r²SCAN run on HfMnIr2Co2Al2 (space group P-4m2, no. 115) finished: lattice constant a = 4.237 Å, lattice constant c = 6.126 Å
r²SCAN run on PdSe (space group P4_2/m, no. 84), Ge_Se, 1 out of 16 finished: lattice constant a = 6.741 Å, lattice constant c = 7.039 Å, mean distance from the doped site to its 4 nearest neighbours = 2.454 Å, change in volume per atom = -0.342 %
r²SCAN run on Mg3PdAu (space group Cmcm, no. 63) finished: lattice constant a = 4.679 Å, lattice constant b = 15.87 Å, lattice constant c = 4.683 Å, density = 7.189 g/cm³, mean distance to the nearest neighbour = 2.742 Å, shortest distance between two atoms = 2.716 Å
PET-OMAD-S (machine-learned potential) run on MoRuGe4 (space group P21/m), (010) surface, 7.0 Å film finished: surface energy = 1.57 J/m2
LAK run on PdIn2 (space group I4/mcm, no. 140) finished: volume = 22.4 Å³/atom
r²SCAN run on NiAg2Zn5 (space group I4/mmm, no. 139), (100)-oriented surface, 10.0 Å slab finished: density of states within about 0.2 eV of the Fermi level = 0.274 states/eV per atom
r²SCAN run on Fe6Co5Ni (space group P-3m1), (10-10) surface, 10.3 Å film finished: surface energy = 2.75 J/m2
r²SCAN run on Sc2S2Te (space group Immm, no. 71), (010)-oriented surface, 7.6 Å slab finished: calculated band gap = 1.46 eV